Tl2GeO3 (P2_12_12_1)
functional: DFT-HSE06
computed Eg (direct): 2.38 eV

Sr4AgO6 (C2/c)
functional: DFT-HSE06
computed Eg (direct): 1.74 eV

cinnabar-type CdTe
functional: HSE06+D3
computed Eg (direct): 1.25 eV
mass per unit volume: 6.73 g/cm3
measured: CdTe (F-43m): density 5.84 g/cm³; CdTe (cubic, F-43m): band gap 1.44 eV (direct)

Y2TeO6 (P2_12_12_1)
functional: DFT-HSE06
computed Eg (direct): 5.30 eV